Crystal & System & Theory & Smallest bond length between N of the adsorbate and Mo of the surface [Å] & d_N–H of the adsorbed species [Å] \\
\hline
NH3 adsorbed on Mo(110) precovered with 1.1 PhMe per nm² & 1.75 nm² cell & rev-vdW-DF2 & 2.31 & 1.03 \\